DFT results

Crystal	System	Method	Remark	Reactive adsorption energy relative to the gas-phase molecule (negative = exothermic) [eV]
NH2 on Si(111) whose top Si atoms each carry one H	coverage 0.87 per nm², reacted: NH3 (with H from the surface, on Si)	rev-vdW-DF2//r2SCAN+rVV10	not checked against measurements; electrons probably enter the slab's conduction band, so it's sensitive to the cell and method; other products may be lower	-1.91
O3 on Si-CH3-terminated α-cristobalite SiO2(101) (4.9 Si-CH3 per nm²)	coverage 0.61 per nm², reacted: CH3O3 (with CH3 from the surface, on Si)	ωB97M-V//r2SCAN+rVV10	not checked against measurements; other products may be lower	-3.21